DFT results

Q: What does MACE-MPA-0 (machine-learned potential) give for MnSnNi10 [C2/m]?
A: The modulus of rigidity (Hill average) is 77.37 GPa, the Young's modulus (Voigt–Reuss–Hill average) is 202.4 GPa, the ν (Hill average) is 0.308, the polycrystalline longitudinal sound velocity is 5.593 km/s, the transverse acoustic velocity vT in polycrystalline form is 2.944 km/s and the θD from elastic constants is 430.6 K.

Q: What does PET-OMat-S (machine-learned potential) give for ordered GaAs0.5P0.5 [P-4m2] (2/2 superlattice)?
A: The directionally averaged lattice thermal conductivity κL at 300 K is 26.83 W m-1 K-1, the in-plane (⊥ c) lattice thermal conductivity at 300 K is 29.09 W m-1 K-1, the c-axis component of the lattice thermal conductivity tensor at 300 K is 22.31 W m-1 K-1 and the isotropic average of the lattice thermal conductivity tensor at 300 K in the absence of isotopic disorder is 27.43 W m-1 K-1.
When GaAs0.5P0.5 (alloy, F-43m) is measured, the thermal conductivity is 0.14 W/(cm K) (polycrystal, 273 K, Te-, Se- or Si-doped, n = 2-4e18 cm-3).

Q: What does PET-MAD-S 1.6 (machine-learned potential) give for MgPb2SSe2 [Cmc21] (at the lattice parameters of MgHg2SSe2)?
A: The lowest ω_opt(Γ) (< 0 if imaginary) is 28.75 1/cm.

Q: What does DFT (PBEsol) give for MoTa4NbC6 [P3m1]?
A: The DOS within ~0.4 eV of EF is 0.378 states/eV per atom, the modulus of rigidity (Hill average) is 220.0 GPa, the Young's modulus (Voigt–Reuss–Hill average) is 543.6 GPa, the C11 is 617.3 GPa, the C12 is 182.0 GPa and the C13 is 228.4 GPa.

Task: estimate the MS-B86bl result for Ca2CdSbBi [Cmc21] (remark: doubtful: it includes the strain energy of another functional's geometry).
Answer: formation enthalpy -0.74 eV per atom

Q: What does hybrid DFT (HSE06) give for In3Ga2P3Bi2 [R3m]?
A: The calculated energy gap is 0.00 eV.

Q: What does rVV10 give for PbBrI [R-3m] (-2% biaxial strain in the (0001) plane)?
A: The lowest ω_opt(Γ) (< 0 if imaginary) is 18.01 1/cm.

Task: estimate the optB88-vdW result for Sc2SnSe4 [C2/m] (remark: doubtful: the gap is so narrow that the bands may be inverted).
Answer: directionally averaged hole effective mass (harmonic mean) 0.445 mₑ

Task: estimate the DFT (PBEsol) result for MgLaAg2Zn2 [P-3m1].
Answer: average volume per atom 20.2 Å3/atom

Task: estimate the hybrid DFT (HSE06) result for ZrAgIn [F-43m].
Answer: polycrystalline longitudinal sound velocity 4.558 km/s, transverse acoustic velocity vT in polycrystalline form 2.439 km/s and θD from elastic constants 287.1 K

Q: What does DFT (PBEsol) give for ordered GaP0.5Sb0.5 [C2/m]?
A: The formation enthalpy is -0.04 eV per atom.

Q: What does DFT (r2SCAN) give for Ba3SrPd4Ag2 [C2]?
A: The theoretical density is 7.220 g/cm^3, the mean nearest-neighbour (NN) spacing is 2.961 angstrom, the lattice parameter along the a axis is 7.560 angstrom, the unit cell dimension b is 9.356 angstrom, the unit-cell parameter c is 7.556 angstrom and the ∠(a, c) of the conventional cell is 100.9 °.

Task: estimate the HISS result for TaW4Mo [P-3m1].
Answer: DOS within ~0.2 eV of EF 0.284 states/eV per atom

Q: What does hybrid DFT (HSE06) give for Cd2PbS2Te [Imm2]?
A: The calculated energy gap is 1.70 eV.

Q: What does DFT (LDA) give for CoIrNi4Cu2 [I4/mmm] (remark: doubtful: it includes the strain energy of another functional's geometry)?
A: The mixing enthalpy with respect to P4/mmm CoNi2Cu and P4/mmm IrNi2Cu is 4.802 meV/atom.

Task: estimate the revM06 result for BeCdZn2O4 [R3m].
Answer: calculated minimum direct energy gap 3.797 eV